First-principles data

Q: What does r²SCAN molecular dynamics give for the recoil ejection of HfCl3 from the surface of initially bare amorphous HfO2, then modified (added HCl: 5.0 per nm²) (kick along the outward normal to the group HfCl3 as a whole with ligands that it shared with its neighbours, which has 3 Hf-O and 2 Cl-Hf bonds to the surface and whose Hf lies 2.27 Å below the highest atom, 1.19 nm² cell at 0 K, one trajectory after a recoil of 11.77 eV) (remark: may be off, as the trajectory didn't conserve energy well; a learned potential made the glass)?
A: The ejection angle from the surface normal as the HfCl$_{3}$(OH) clears the surface is 23 °, the lateral center-of-mass kinetic energy of HfCl$_{3}$(OH) upon detachment from the surface is 0.24 eV, the kinetic energy of HfCl$_{3}$(OH) in its center-of-mass frame as it clears the surface is 1.19 eV, the E$_{k}$(slab) when the HfCl$_{3}$(OH) gets clear of the surface is 2.64 eV and the displacement of the most displaced slab atom as the departing HfCl$_{3}$(OH) clears the surface is 3.01 Å.